{"formula": "monoclinic SnCaK2F6", "sg": "No. 7", "xc": "r²SCAN+rVV10", "theoretical energy band gap [eV]": 4.48}
{"formula": "monoclinic YBeSiO5H", "sg": "No. 14", "xc": "r2SCAN", "bulk modulus B [GPa]": 124}